| Crystal | Space group | Functional | Remark | Highest phonon wavenumber at q = 0 (without LO–TO splitting) [cm⁻¹] |
|---|---|---|---|---|
| cobalt manganese sulfide CoMnS₂ | #115 | r2SCAN+U+rVV10 | without LO-TO splitting | 319 |